Task: estimate the DFT-PBEsol result for Sc4Y3N7 in No. 71.
Answer: volume 12.5 Å³ per atom

Task: estimate the CHGNet 0.3.0 (machine-learned potential) result for La2Sc3P4As in No. 44 (+2.4% equibiaxial strain in (010)).
Answer: energy relative to the unstrained cell 11.14 meV/atom and mean in-plane stress, positive in tension 3.043 GPa

Q: What does PET-OMat-S (machine-learned potential) give for SnSi3 in No. 59 (-1.5% equibiaxial strain in (010)) (remark: without LO-TO splitting)?
A: The highest zone-center phonon frequency is 492 cm⁻¹.

Q: What does rev-vdW-DF2 give for Ca2AuAg in No. 123 (remark: without LO-TO splitting)?
A: The highest zone-center phonon frequency is 196 cm⁻¹.

Task: estimate the PET-OMat-S (machine-learned potential) result for Ti2Si3C5 in No. 44.
Answer: shear modulus (Hill average) 87.63 GPa, Young's modulus (Hill average) 226.1 GPa, Poisson's ratio (Hill average) 0.290, longitudinal speed of sound in a polycrystal 9.274 km/s, transverse speed of sound in a polycrystal 5.042 km/s and elastic Debye temperature 740.6 K

Task: estimate the DFT-r2SCAN result for Cd2Hg2ZnSe5 in No. 160 (-1.2% equibiaxial strain in (10-10)).
Answer: lowest optical phonon at the zone centre (negative if imaginary) 15.58 cm⁻¹

Task: estimate the DFT-r2SCAN result for B8 MgTe.
Answer: lattice constant a 4.208 Å, lattice constant c 6.865 Å, density 4.792 g/cm³, mean distance to the nearest neighbour 2.975 Å, shortest distance from Te to its first shell of neighbours 2.975 Å and longest distance from Te to its first shell of neighbours 2.975 Å
Experiment gives MgTe (phase not stated) a density of 3.86 g/cm³.

Q: What does DFT-HSE06 give for CuInBi in P63mc (remark: without LO-TO splitting)?
A: The highest zone-center phonon frequency is 139 cm⁻¹.

Q: What does DFT-PBEsol give for Na4AgF4Br in No. 8?
A: The volume is 16.0 Å³ per atom.

Q: What does DFT (LDA) give for NaCa2InBr6 in No. 146 (remark: doubtful: it includes the strain energy of another functional's geometry)?
A: The formation energy is -1.90 eV per atom.

Task: estimate the r²SCAN+rVV10 result for Hf3VP4 in P3m1.
Answer: formation energy -1.28 eV per atom

Task: estimate the MS-PBEl result for 3R-CuAlO2 (uniaxial [0001] strain of +2%).
Answer: energy relative to the unstrained cell 5.923 meV/atom and uniaxial stress, positive in tension 10.13 GPa

Task: estimate the DFT-r2SCAN result for Nb2S5 in No. 43 (remark: doubtful: this method may have relaxed the cell to another structure than the given one).
Answer: mean electron effective mass 8.18 electron masses

Q: What does DFT-PBEsol give for Cs2HfF6 in No. 225?
A: The mean electron effective mass is 0.49 electron masses.

Q: What does DFT (LDA) give for PbO in Pnma (remark: doubtful; without LO-TO splitting)?
A: The highest zone-center phonon frequency is 503 cm⁻¹.

Task: estimate the PET-OMat-S (machine-learned potential) result for Ta2W4Mo in No. 166 (remark: without LO-TO splitting).
Answer: highest zone-center phonon frequency 228 cm⁻¹

Task: estimate the DFT-HSE06 result for AgZn3InS5 in No. 1 (at p = 4 GPa).
Answer: calculated smallest direct gap 2.607 eV

Task: estimate the Hartree-Fock result for LiLuAg2P2 in No. 164 (in the unit cell of LiLaAg2P2).
Answer: calculated smallest direct gap 6.528 eV

Q: What does DFT-HSE06 give for AgInTe2O8 in No. 12 (-1.5% equibiaxial strain in (001))?
A: The calculated smallest direct gap is 2.055 eV, the energy relative to the unstrained cell is 1.831 meV/atom and the mean in-plane stress, positive in tension is -1.129 GPa.

Task: estimate the DFT-r2SCAN result for Sr2LuWO6 in No. 12.
Answer: density of states within about 0.2 eV of the Fermi level 0.353 states/eV per atom

Q: What does MACE-MPA-0 (machine-learned potential) give for Sb4Al3PAs6 in No. 160?
A: The formation energy is -0.05 eV per atom.

Task: estimate the DFT (LDA) result for Ba4SbI2Cl3 in Cm (remark: doubtful: it includes the strain energy of another functional's geometry).
Answer: formation energy -2.10 eV per atom

Task: estimate the DFT-r2SCAN result for MgCd3SeTe3 in No. 25 (uniaxial [010] strain of -2%) (remark: doubtful).
Answer: static dielectric constant 9.6

Q: What does DFT-HSE06 give for YZrP2 in No. 166?
A: The formation energy is -1.70 eV per atom.